Computed values

[r²SCAN] 2H-MoS2 [P63/mmc], O on S's site next to a vacancy of Mo, 2H polytype, at the measured lattice, charge -2, atom: Mo with 1 O at 1.91 Å and 5 S at 2.35 to 2.45 Å, 1.9 Å from the defect: ground-state partial charge on molybdenum from Bader analysis = 1.57 e, change in Mo Bader charge relative to the perfect crystal = 0.31 e